Ag3CuS2 (I41/a, #88), ε_biax = +1.6% in the (001) plane by DD-r2SCANH (remark: doubtful) → imaginary refractive index (589 nm) 0.117
Hf6CrSn2 (P-62m), +3.6% biaxial strain in the (10-10) plane by r²SCAN (remark: doubtful: two programs disagree under PBEsol) → imaginary refractive index (589 nm) 2.760